r2SCAN with HSE06 band edges predicts that a vanadium self-interstitial in tetragonal zircon bismuth orthovanadate in #141 (Δμ at the growth limit of lowest defect ΔH_f) (remark: further charges may be stable) has a midgap formation energy of -0.14 eV.
r2SCAN+rVV10 with HSE06 band edges gives Gd at the La position in BaLaAgSe2S in #63 (Δμ at the growth limit of lowest defect ΔH_f) a formation energy E_f of the defect with charge 0 for a Fermi level at the top of the valence band of -0.03 eV.
r2SCAN predicts that Cr2Co3Ir3 in #187 has a V_zz(Ir) of -10.8 ×10²¹ V/m² and an iridium electric field gradient (EFG) asymmetry parameter of 0.07.
r2SCAN gives Pd4AuSe in #15 a V_zz(Au) of 3.22 ×10²¹ V/m², a gold electric field gradient (EFG) asymmetry parameter of 0.40, a magnitude of C_Q(Au) of 42.6 MHz and a highest NQR transition frequency for Au of 21.8 MHz.
HSE06 gives Cs2NiI4 in P4/mmm a largest sphere-integrated Ni moment magnitude of 1.60 μB.
r2SCAN with HSE06 band edges gives Gd at the Ho position in Li6Ho(BO3)3 in #14 (Δμ at the growth limit of lowest defect ΔH_f) a formation energy E_f of the defect with charge 0 for a Fermi level at the top of the valence band of 0.10 eV.
r2SCAN gives NaZnPO4 (sodium zinc phosphate) in #14 (temperature: 300 K) a lattice thermal conductivity along the a axis of 2.1 W/(m·K), a κ_L along b of 2.2 W/(m·K) and a lattice thermal conductivity along [001] of 2.5 W/(m·K).
r2SCAN with HSE06 band edges predicts that a Mg-on-Ti antisite in LiNbO3-type magnesium metatitanate in #161 (Δμ at the growth limit of lowest defect ΔH_f) has a midgap formation energy of 1.15 eV.
r2SCAN gives CuAl3P2Se2 in #115 a Kurtz–Perry effective second-harmonic generation coefficient d_KP of 3.36 pm/V, a max. d_SHG (all polarizations parallel) of 4.59 pm/V and a Miller δ of 0.014 pm/V.
r2SCAN predicts that La7Ni2S2 in Imm2 has an electronic density of states at the Fermi level N(E_F) of 0.59 per eV per atom and an unrenormalised electronic heat capacity coefficient of 15.4 mJ/(mol K²).
r2SCAN gives Cu2CdGeSe2S2 in #42 a r.m.s. amplitude of vibration of copper parallel to the a axis at 298 K of 0.137 angstrom, an rms displacement of Cu along the b axis at 298 K of 0.126 angstrom, a u_rms of Cu along c at 298 K of 0.137 angstrom, a r.m.s. amplitude of vibration of cadmium parallel to the a axis at 298 K of 0.122 angstrom, an rms displacement of Cd along the b axis at 298 K of 0.122 angstrom and a u_rms of Cd along c at 298 K of 0.135 angstrom.
HSE06 + SOC predicts that FePS in #14 has an intrinsic carrier concentration n_i at T = 600 K of 1.7e+15 cm⁻³ and an intrinsic carrier concentration n_i at T = 900 K of 1.9e+17 cm⁻³.
HSE06 + SOC gives LiBaGe2 in #62 a thermoelectric power of the undoped crystal parallel to the a axis at 600 K of 9 μV K⁻¹.
r2SCAN with HSE06 band edges predicts that an As-on-Sc antisite in xenotime-type scandium arsenate (Δμ at the growth limit of lowest defect ΔH_f) (remark: further charges may be stable) has a formation energy E_f of the defect with charge +1 for a Fermi level at the top of the valence band of 0.06 eV.
r2SCAN+rVV10 with HSE06 band edges gives Nb on Te's site in Tl2TeO3 in P21/c (in the growth that favours it most) a formation energy E_f of the defect with charge +1 for a Fermi level at the top of the valence band of -0.02 eV, a formation energy E_f of the defect with charge 0 for a Fermi level at the top of the valence band of 2.03 eV and a formation energy E_f of the defect with charge -1 for a Fermi level at the top of the valence band of 3.55 eV.
r2SCAN gives VNi6Ir2 in C2/m a V_zz(Ir) of -9.40 ×10²¹ V/m² and an iridium electric field gradient (EFG) asymmetry parameter of 0.33.
HSE06 + SOC predicts that electrons in the conduction band of C8H7CuO2S in #7 has an absolute Seebeck coefficient S(T = 600 K) at doping level N = 1e+18 cm⁻³ of -614 μV K⁻¹, an absolute Seebeck coefficient S(T = 600 K) at doping level N = 1e+19 cm⁻³ of -416 μV K⁻¹, an absolute Seebeck coefficient S(T = 600 K) at doping level N = 1e+20 cm⁻³ of -228 μV K⁻¹ and an absolute Seebeck coefficient S(T = 600 K) at doping level N = 1e+21 cm⁻³ of -88 μV K⁻¹.
r2SCAN with HSE06 band edges predicts that Hf at the Mg position in MgO (magnesia) in #225 has an emission linewidth at room temperature for hole capture by the +1 charge state of 0.79 eV.
r2SCAN + SOC predicts that Ni2Rh3Pt3 in #47 has an orbital moment of Ni for a-axis magnetisation of 0.036 μB and a m_orb(Ni) for M ∥ c of 0.023 μB.
r2SCAN + SOC gives YWFe6Co5 in #44 a MAE density of 1.05 MJ/m³, an anisotropy energy E_ani of 0.10 meV per magnetic atom, an anisotropy field B_a of 1.6 T, a magnetic hardness parameter of 0.71 and an upper bound on (BH)_max of 513 kJ/m³.
r2SCAN gives TaW in #11 a lowest volume plasmon energy E_p of 22.71 eV and a hyperbolic spectral bandwidth Δ(ħω) of 0.00 eV.
r2SCAN gives Ir-193 Mossbauer data on CoRh2Ir in #139 a QS(Ir) of -0.51 mm/s, a V_zz(Ir) of -3.24 ×10²¹ V/m² and an iridium electric field gradient (EFG) asymmetry parameter of 0.27.
r2SCAN with HSE06 band edges predicts that La on Ba's site in Ba2GeO4 in P21/c (site 4e at 0.04 -0.0 0.3, in the growth that favours it most) has a formation energy E_f of the defect with charge +1 for a Fermi level at the top of the valence band of -3.26 eV and a formation energy E_f of the defect with charge -1 for a Fermi level at the top of the valence band of 5.63 eV.
r2SCAN gives the vacancy complexed with the vacancy in diamond-cubic germanium an association energy ((V_Ge–V_Ge)⁰ from V_Ge⁰ + V_Ge⁰, positive means attraction) of 1.14 eV and an association energy ((V_Ge–V_Ge)⁻¹ from V_Ge⁻¹ + V_Ge⁰, positive means attraction) of 1.29 eV.
r2SCAN + SOC gives Ti3FeCo2 in #123 a m_orb(Fe) for M ∥ c of 0.024 μB and an orbital moment of Fe for a-axis magnetisation of 0.024 μB.
r2SCAN with HSE06 band edges predicts that Sb at the Ge position in Bi2GeO5 in #36 (Δμ at the growth limit of lowest defect ΔH_f) has a midgap formation energy of 1.06 eV.
r2SCAN predicts that Ir-193 Mossbauer data on BaIr2Zn2B in #123 has a QS(Ir) of -3.82 mm/s, a V_zz(Ir) of -23.6 ×10²¹ V/m² and an iridium electric field gradient (EFG) asymmetry parameter of 0.54.
r2SCAN+rVV10 shifted to the HSE06 gap gives Cs3Ba2NpS6 in #12 an absorption coefficient at 589 nm from direct transitions of 0.56 per μm and an ideal solar cell efficiency for a 0.5 μm thick absorber with direct absorption only of 12.9 %.
r2SCAN+rVV10 with HSE06 band edges predicts that a Sb2TeSe2(0001) (R3m)/CdS(0001)A (P6_3mc) heterostructure (remark: this method missed its lab check) has a valence-band offset (Sb2TeSe2 minus CdS) of 0.54 eV.
r2SCAN+U predicts that MnSbO4 in #109 has a bulk modulus B_0 of 203 GPa.
vdW-DF3-opt2 gives Rb in Im-3m (remark: from a calculation that gave no moduli) a single-crystal elastic constant C11 of 3.5 GPa, a single-crystal elastic constant C12 of 3.0 GPa, a single-crystal elastic constant C13 of 3.0 GPa, a single-crystal elastic constant C33 of 3.5 GPa, a single-crystal elastic constant C44 of 2.2 GPa and a single-crystal elastic constant C66 of 2.2 GPa. Experimentally, Rb (Im-3m) has a C11 of 2.96 GPa (cubic, single crystal, 170 K), a C12 of 2.44 GPa (bcc) and a C44 of 1.71 GPa (cubic, single crystal, 170 K).
r2SCAN predicts that HgRhPuO6 in #163 has a V_zz(Hg) of -7.34 ×10²¹ V/m², a mercury electric field gradient (EFG) asymmetry parameter of 0.00, a magnitude of C_Q(Hg) of 68.7 MHz and a highest NQR transition frequency for Hg of 34.3 MHz.